Ag3TaS4 [Pmn21], (110) surface by r²SCAN+rVV10 => surface energy 0.28 J/m2
Mg<sub>4</sub>SiAs [Cmmm], (1 0 0) surface plane by r2SCAN (remark: perhaps lowered by a distortion) => surface energy 0.51 J/m2
Zn5(NO3)2(OH)8·2H2O [C2/m], (110) surface by r²SCAN+rVV10 => surface energy 0.46 J/m2
YHfZr<sub>4</sub>GeNbO<sub>16</sub> [P-42m], (1 1 0) surface plane by r2SCAN => surface energy 1.98 J/m2